| crystal | theory | mean density of states in a window of roughly ±0.2 eV centred on E_F [states/eV per atom] | mean carrier speed at the Fermi energy [10⁵ m/s] | spin polarisation of the electronic states near the Fermi level [%] | largest local magnetic moment (spin contribution) [Bohr magnetons] |
|---|---|---|---|---|---|
| CsCl-type TmMg | r²SCAN | 4.060 | 1.002 | -79.63 | 1.479 |